Calculated properties

When a Br atom (in Br3Hf; bonded to Hf; accepting an H bond from O; one of 3 alike) of the adsorbed product of the step O-H* + HfBr4 → O-HfBr3* + HBr on OH-terminated α-cristobalite SiO$_2$(101) bearing 4.9 single Si–OH groups per square nanometer (surface coverage 0.61 nm⁻²) is calculated with r²SCAN+rVV10 (remark: the product may have lower forms), the Br–Hf bond length is 2.54 angstrom, the r(H···A) as hydrogen-bond acceptor from O–H is 2.40 angstrom and the height relative to the topmost heavy atom of the surface before adsorption is 1.5 angstrom.